[r²SCAN+rVV10] short-circuited MoN/wz-Zn₀.₆₇Mg₀.₃₃O/MoN heterostructure (Mo-terminated electrodes, all layers (0001)-oriented), 8 cation planes thick, ordered alloy with zigzag chains of the rarer cation, NiAs-type MoN strained to fit the film, single domain, at the interface that the polarization points toward (remark: not checked against measurements; an interface reacted; the film reconstructed here): surface density of contacts between the film's O and the electrode's Mo = 11.0 per nm², shortest contact distance between film O and electrode Mo atoms = 2.17 Å, mean contact distance between the film's oxygen and the electrode's molybdenum atoms = 2.20 Å, surface density of contacts between the film's Zn and the electrode's Mo = 22.0 per nm², shortest contact distance between film Zn and electrode Mo atoms = 2.64 Å, mean contact distance between the film's zinc and the electrode's molybdenum atoms = 2.83 Å